formula  space group  functional  heat of formation [eV/atom]
Sc6Si2BC  #12  r²SCAN  -0.60